Simulation summary

According to LAK on r2SCAN geometries, an H atom (neighbours In at 2.02 Å (which has 4 O), In at 2.13 Å (5 O), In at 2.21 Å (5 O); nearest O at 2.83 and 2.85 Å) at an O vacancy holding one H (charge +1; as H on metal; the missing O was bonded to 3 In; nearest metals In at 2.1 Å, In at 2.1 Å, In at 2.2 Å, Zn at 2.9 Å and Ga at 3.4 Å) in amorphous InGaZnO4 (cooled at 3 K/ps) (remark: such values missed their lab check, which had only other elements; a learned potential made the glass) has a ²H quadrupole coupling constant C_Q of -0.029 MHz and a η (EFG) of 0.45.